Within SevenNet-0+D3(BJ) (machine-learned potential), Ga4TeSe2S (P3m1, No. 156) (25% unlike-species pairs, P3m1 ordering) is found to have a bulk modulus B of 28 GPa.

α-cristobalite silicon dioxide (P4_12_12, No. 92) (-1% strain applied along the [001] axis) was studied in SevenNet-l3i5 (machine-learned potential), where its elastic strain energy equals 0.214 meV atom⁻¹ and its σ (uniaxial, tension positive) equals -0.446 GPa.

Within PBE, a freestanding sheet of PtSSe (isotropic in-plane strain of +3%) is found to have an ionization energy of 5.86 eV.

SrMnSbF (P4/nmm, No. 129) ((001) biaxial strain, ε = +0.75%) was studied in PET-OMat-S (machine-learned potential) (remark: doubtful: it relaxed to a cell whose proportions differ from the given one's by over 8%), where its elastic strain energy equals 0.908 meV atom⁻¹ and its average of the two in-plane principal stresses (tension taken as positive) equals 0.787 GPa.

CuAu-ordered Ga2AsSb ((001) biaxial strain, ε = -2.4%) was studied in r²SCAN, where its unit-cell parameter a equals 4.075 Å, its c-axis length equals 6.021 Å, its crystal density equals 5.583 g/cm3, its mean NN distance equals 2.504 Å, its minimum first-shell coordination distance d_min of Ga equals 2.473 Å and its longest Ga bond length in the first coordination shell equals 2.597 Å.

Li4SrS2Br2 (P4/mmm, No. 123) was studied in PBE+D3(BJ), where its volume equals 22.7 Å³/atom.

Within HSE06@PBE, InGa2AlO6 (Cm, No. 8) (3 GPa) is found to have a calculated band gap of 3.49 eV.

Ge2V2Te5 (P-3m1) was studied in rev-vdW-DF2, where its crystal density equals 6.340 g/cm3, its mean NN distance equals 2.822 Å, its unit-cell parameter a equals 4.035 Å, its c-axis length equals 16.44 Å and its average distance from the V site to its 6 nearest neighbors equals 2.796 Å.